Calculated properties

Within r2SCAN meta-GGA, ordered Si2.5Ge0.5C2 (Imm2) (+2% uniaxial strain parallel to [100]) is found to have a cell parameter a of 3.222 angstrom, a b-axis length of 16.41 angstrom, a unit cell dimension c of 4.569 angstrom, a density of 3.589 g/cm3, a mean nearest-neighbour distance of 1.946 angstrom and a shortest C–neighbor distance in the first coordination shell of 1.891 angstrom.